Calculated properties

## tetragonal Ba₃GeTe₄ [P4/mmm]
B3LYP results
theoretical electronic band gap: 1.84 eV

## orthorhombic MgCu₃ [Pmmn]
EAM (force field) results
remark: doubtful: it relaxed to a cell whose proportions differ from the given one's by over 8%
bulk modulus: 105 GPa